Simulation summary

DFT (r2SCAN) predicts that Pt5ZnAs (space group P4/mmm) has a ρ_calc of 16.90 g cm⁻³, an energy relative to the most stable decomposition products of -3 meV per atom, an atomisation energy per atom of 5.03 eV per atom and a total density of states (TDOS) at E_F of 0.46 per eV per atom. r²SCAN+rVV10 gives TaPdTe5 (space group Cmcm) a ρ_calc of 7.81 g cm⁻³, an energy relative to the most stable decomposition products of -11 meV per atom, an atomisation energy per atom of 3.98 eV per atom and a total density of states (TDOS) at E_F of 0.24 per eV per atom. DFT (r2SCAN) predicts that SrPdN (space group P42/mmc) has a ρ_calc of 6.15 g cm⁻³, an atomisation energy per atom of 4.16 eV per atom and a total density of states (TDOS) at E_F of 0.397 per eV per atom. r²SCAN+rVV10 gives PtZrSe4 (space group P-3m1) a ρ_calc of 7.09 g cm⁻³, an energy relative to the most stable decomposition products of 4 meV per atom and an atomisation energy per atom of 4.82 eV per atom. When BaSn(PO4)2 (C2/m) is measured, the density is 4.369 g/cm³ (single crystal, 298 K, X-ray density, single-crystal X-ray diffraction). DFT (r2SCAN) predicts that α-BaSn(PO4)2 has a ρ_calc of 4.34 g cm⁻³, an energy relative to the most stable decomposition products of -29 meV per atom and an atomisation energy per atom of 5.49 eV per atom. vdW-DF2 predicts that N3Br (space group Pmc21) has a ρ_calc of 2.00 g cm⁻³. DFT (r2SCAN) gives NbIn (space group P4/nmm) a ρ_calc of 8.53 g cm⁻³, an energy relative to the most stable decomposition products of 109 meV per atom and a total density of states (TDOS) at E_F of 0.48 per eV per atom. r²SCAN+rVV10 predicts that Nb4Mo3Pd (space group Im-3m) has a ρ_calc of 9.65 g cm⁻³, an energy relative to the most stable decomposition products of 51 meV per atom, an atomisation energy per atom of 6.33 eV per atom and a total density of states (TDOS) at E_F of 0.79 per eV per atom.